## gaseous W(NO), name: nitrosyltungsten
G0W0@ωB97X-D3(BJ)//ωB97X-D3(BJ) results
remark: not checked against measurements; a ground state's spin is unsure; spin-contaminated
electron binding energy of occupied level 1, numbered downward from the highest with degenerate levels taken together: 8.0 eV
electron binding energy of occupied level 2, numbered downward from the highest with degenerate levels taken together: 8.2 eV
electron binding energy of occupied level 3, numbered downward from the highest with degenerate levels taken together: 8.4 eV
electron binding energy of occupied level 4, numbered downward from the highest with degenerate levels taken together: 8.7 eV
electron binding energy of occupied level 5, numbered downward from the highest with degenerate levels taken together: 13.9 eV
electron binding energy of occupied level 6, numbered downward from the highest with degenerate levels taken together: 14.9 eV

## BN (boron nitride) [F-43m, no. 216], pair made of C on the B site and a vacant B site (CB–VB), charge 0, spin 1, about Cs symmetry, nucleus: B with 4 N at 1.52 to 1.59 Å, 3.05 Å from the atom with the most spin, mean of 2 alike
r2SCAN on HSE06 geometries results
remark: in a test radical the isotropic part was over 25% off the all-electron value
¹¹B Fermi contact term A_iso: -8.62 MHz
A_dip(¹¹B) (A∥ = A_iso + 2A_dip): 1.34 MHz

## α-Al2O3(0001) hydroxylated to 15.3 bridging OH/nm², reaction O-SiH2(NHtBu)* + H2O → O-SiH2(OH)* + tBuNH2 (co-reactant's ligand exchange; following O-H* + SiH2(NHtBu)2 → O-SiH2(NHtBu)* + tBuNH2; the grafted Si is bonded to one O of the surface), 1.37 nm² cell
transition-state theory on RPBE//r2SCAN+rVV10 results
remark: r2SCAN+rVV10 missed its lab check on barriers
log10 of the first-order rate constant in s⁻¹ for barrier crossing from the adsorbed state at 300 °C: 1.3
log10 of the first-order rate constant in s⁻¹ for barrier crossing from the adsorbed state at 400 °C: 2.8

## a-InZnO (In:Zn = 1:5), Zn atom (bonded to 4 O; 3.95 Å from the defect) at an O vacancy holding one H (charge +1; as H on metal; the missing O was bonded to 2 In and 2 Zn; nearest metals Zn at 2.0 Å, Zn at 2.0 Å, In at 2.2 Å, In at 2.9 Å and Zn at 3.2 Å)
HSE06 on r2SCAN geometries results
remark: such values missed their lab check; a learned potential made the glass
⁶⁷Zn quadrupolar coupling constant C_Q: 25.0 MHz

## Si (elemental silicon) [Fd-3m, no. 227], cleavage fracture on a (111) plane decorated with As_Si substitutional defects, 3.9 As per nm² or 1 per 2 primitive cells of the plane, neutral cell, cut between atomic planes 2.36 Å apart
r²SCAN results
remark: on a k-mesh that may miss the band edges
calculated electronic band gap (cleaved without relaxation, surfaces far apart): 0.33 eV

## interstitial Ag in amorphous LaAlO3, charge -1, Fermi level at mid-gap, mean over cells' lowest sites
r2SCAN+rVV10 on r2SCAN geometries results
remark: not checked against measurements; a learned potential made the glass
heat of solution relative to bulk Ag: 3.20 eV
solution energy relative to an isolated Ag atom: 0.03 eV

## the gas-phase dissociation NbCl4(NEtMe)⁻ → NbCl3(NEtMe) + Cl⁻
ωB97M-V//ωB97X-D3(BJ) results
remark: not checked against measurements
dissociation energy D_0: 2.13 eV

## a-GaZnO (Ga:Zn = 2:1), Zn atom (bonded to 4 O; 2.62 Å from the defect) at interstitial H (charge +1; as a hydroxyl; nearest metals Ga at 2.4 Å, Zn at 2.5 Å, Zn at 2.6 Å, Ga at 2.8 Å and Ga at 3.1 Å)
HSE06 on r2SCAN geometries results
remark: such values missed their lab check; a learned potential made the glass
⁶⁷Zn quadrupolar coupling constant C_Q: 21.5 MHz

## RuTi [Pm-3m, no. 221], Li on the Ru site (LiRu), rich limits set by the pure elements or spontaneous vacancies, ignoring other compounds
PBEsol on r2SCAN geometries results
remark: not checked against measurements
solution energy of Li under Ru-rich conditions, relative to bulk Li: 1.87 eV
solution energy of Li under Ti-rich conditions, relative to bulk Li: 0.36 eV

## alpha-tin(II) oxide [P4/nmm, no. 129], pair made of K on the Sn site and H at an interstitial site (K_Sn–H_i), charge 0, C1 but nearly Cs symmetry
HSE06 at r2SCAN's lattice results
remark: the structure may be metastable in r2SCAN
bond length r(H–O) in the defect centre: 0.977 Å

## HCHO adsorbed on the N-terminated (10-11) surface of ε-TaN
detailed balance with unit sticking on optB88-vdW//rev-vdW-DF2 results
remark: the same calculation in rev-vdW-DF2 missed its lab check on binding energies
log10(k_des/s⁻¹) at 200 °C: -15.9
log10(k_des/s⁻¹) at 300 °C: -10.1
log10(k_des/s⁻¹) at 400 °C: -6.1

## α-quartz SiO2 [P3221], F on O's site next to Zr on Si's site, charge 0, spin 1/2, about C1 symmetry, nucleus: Zr with 3 O at 1.92 to 1.95 Å and 1 F at 2.24 Å, part of the defect and with the most spin
r2SCAN on HSE06 geometries results
remark: this charge is never the stable one
Voronoi spin population of the atom: 0.473 electrons

## reaction Si2Cl6* → 2 SiCl3* on Ni/Si-terminated NiSi(111) precovered with 1.9 Me-amd per nm², 1.54 nm² cell, Me-amd: N,N'-dimethylacetamidinate
harmonic transition-state theory on RPBE//rev-vdW-DF2 results
remark: the search may have missed a lower arrangement of the layer; only an estimate, as no saddle converged; may be too fast, as any rise to the separated fragments isn't counted
log10 of the reactive sticking coefficient at 300 °C, neglecting site blocking by the layer: -21.3

## gaseous Cu(hfac)2, name: bis(hexafluoroacetylacetonato)copper
ωB97X-D3(BJ) results
distance between the central Cu atom and a coordinating O atom: 1.924 Å
minimum bond angle θ(O–Cu–O): 88 °
max. bond angle O-Cu-O: 180 °

## the aqueous reaction HF + Si(OH)3(SiH2PH2) → SiF(OH)3 + SiH3(PH2), undissociated molecules at 1 mol/L in pure water, no explicit solvent
ωB97M-V/C-PCM//B3LYP-D4 results
remark: checked against only a few measurements
free energy of reaction ΔGr (T = 25 °C): -165.3 kJ mol⁻¹

## second transition state in the aqueous cleavage of the Si-N bond of SiF2-NH in the ring SiF2NH(SiH2NH)3 (a cluster model of silicon nitride) by HF, 3 further explicit waters, etchant at 1 mol/L, associative path; at this point: H transfer
B3LYP-D4/C-PCM results
d(Si–N) for the bond to the leaving group: 1.790 Å
imaginary frequency magnitude: 828 cm⁻¹

## gas-phase dissociation MgCp2(NH3) → MgCp2 + NH3
r2SCAN-D4//ωB97X-D3(BJ) results
remark: not checked against measurements
bond dissociation energy (BDE) at 0 K: 0.36 eV

## bare RuAl (110) substrate, surface Ru atom (bonded to 6 Al and 4 Ru, and to Ru of the adsorbate; level with the adsorbate-free surface's top heavy atom) beside intact adsorbed RuCp2, coverage 1.00 per nm²
r2SCAN on r2SCAN+rVV10 geometries results
remark: partly dissociated, with a bond stretched by over 18%; at best metastable, as a reacted form is lower
ground-state QTAIM charge of Ru: -1.57 e
Bader charge of Ru with the core hole (hole charge included): -1.47 e

## Hf0.5Zr0.5O2 in the tetragonal P42/nmc structure with Al replacing 6.25% of the cations, charge-balanced by vacancies on 1.56% of the O sites, clamped to the polar phase's (001) plane at +1% biaxial strain, in its own lowest orientation, one quasi-random Hf15Zr15Al2O63 cell
HSE06 on r2SCAN+rVV10 geometries results
remark: not checked against measurements; the tetragonal cell is distorted, and is tetragonal only on average
E_HOMO − E_HOMO(polar Pca2_1 film), anion-aligned: -0.05 eV
E_CBM − E_CBM(polar Pca21 film), aligned at the anions: 0.48 eV

## baddeleyite (zirconium(IV) oxide), S on the O site (SO), charge -1, spin 1/2, on the O site with 3 Zr at a mean 2.09 Å, about C1 symmetry, nucleus: O with 4 Zr at 2.15 to 2.28 Å, 2.15 Å from the atom with the most spin
DD-PBE0 on HSE06 geometries results
isotropic part of the ¹⁷O hyperfine tensor: 1.62 MHz
uniaxial hyperfine constant b of the oxygen-17 nucleus (A∥ = a + 2b): -5.81 MHz
¹⁷O quadrupole coupling constant: -0.36 MHz
Voronoi spin population of the atom: 0.066 electrons

## Mo (molybdenum) [Im-3m, no. 229], Mn_Mo–Mn_Mo defect pair, 108-site supercell, 4.48 Å apart, on lattice sites 4.46 Å apart, sharing 2 host neighbours, parallel moments
r²SCAN results
remark: not checked against measurements; the functionals find different magnetic states; this functional magnetizes the host in some of these cells, perhaps spuriously
E(antiparallel) − E(this state): 0.035 eV

## otherwise H-passivated C(111) diamond surface, reaction H(g) + SiH2Cl* → SiH2* + HCl(g) (abstraction by a radical) at a surface C atom, a neighbouring C bears H, 0.88 nm² cell
transition-state theory on rev-vdW-DF2//r2SCAN+rVV10 results
remark: r2SCAN+rVV10 missed its lab check on barriers
common logarithm of the barrier-crossing frequency per free site, in s⁻¹, from the gas at 1 Torr and 700 °C: 4.5
common logarithm of the barrier-crossing frequency per free site, in s⁻¹, from the gas at 1 Torr and 900 °C: 4.7
common logarithm of the barrier-crossing frequency per free site, in s⁻¹, from the gas at 1 Torr and 1100 °C: 4.8

## Pt(CH2CHCH2)(CH2CHCH)* → Pt(CH2CHCH2)* + CH2CHCH* on Pt(111)
r2SCAN+rVV10//rev-vdW-DF2 results
remark: this method puts whole depositions too far uphill
reaction energy relative to isolated adsorbed species, without coadsorbate interactions: -0.11 eV

## amorphous 1:3:6 indium-gallium-zinc oxide, O atom (bonded to 1 In and 3 Zn; 2.70 Å from the defect) at an O vacancy (charge 0; the missing O was bonded to 3 In and 1 Zn; nearest metals In at 2.0 Å, Zn at 2.4 Å, In at 2.5 Å, In at 2.5 Å and In at 3.0 Å)
HSE06 on r2SCAN geometries results
remark: such values missed their lab check; a learned potential made the glass; it may ionize in a larger cell
¹⁷O C_Q: -2.43 MHz